{"formula": "Hf3O8Zr", "sg": "P-42m, no. 111", "xc": "HSE06@PBE", "calculated electronic band gap [eV]": 6.42}
{"formula": "Ge3Si7", "sg": "Cm", "case": "-1.6% uniaxial strain along [010]", "xc": "PBE", "remark": "doubtful: the gap is so narrow that the bands may be inverted", "electron effective mass m* [m_0]": 0.26}